Computed values

GGA-PBEsol run on Ti diffusion along the Σ3(111)[1-10] symmetric tilt GB in fcc Rh (remark: the same calculation in r2SCAN missed its lab check) finished: energy penalty for substitutional occupancy by Ti relative to its most stable state there = 0.00 eV, energy of the Ti_Rh–v_Rh pair above the most favourable Ti configuration there = 1.71 eV
GGA-PBEsol run on Ti diffusion along the (11-23)[1-100] symmetric tilt grain boundary in hcp Ru (remark: the same calculation in r2SCAN missed its lab check) finished: energy penalty for substitutional occupancy by Ti relative to its most stable state there = 0.00 eV, energy of the Ti_Ru–v_Ru pair above the most favourable Ti configuration there = 1.63 eV, ΔE_int for Ti (interstitial or interstitialcy, relative to the most stable Ti state there) = 1.87 eV
RPBE run on interfacial diffusion of Ti at the Rh(111)/TaN(0001) coincidence interface with Ta-terminated WC-type TaN, 16:13 coincidence cell, rotation angle 13.9°, TaN strained by 1.5% and 1.5% (remark: the same calculation in r2SCAN missed its lab check; an idealized interface) finished: energy penalty for substitutional occupancy by Ti relative to its most stable state there = 0.00 eV, energy of the Ti_Rh–v_Rh pair above the most favourable Ti configuration there = 1.21 eV
r²SCAN run on in-plane Ti diffusion at the Rh(111)/TiN(111) coincidence interface (N-terminated TiN), 16:13 coincidence cell, rotation angle 13.9°, TiN strained by -0.4% and -0.4% (remark: this method missed its lab check; an idealized interface) finished: energy penalty for substitutional occupancy by Ti relative to its most stable state there = 0.00 eV, energy of the Ti_Rh–v_Rh pair above the most favourable Ti configuration there = 0.41 eV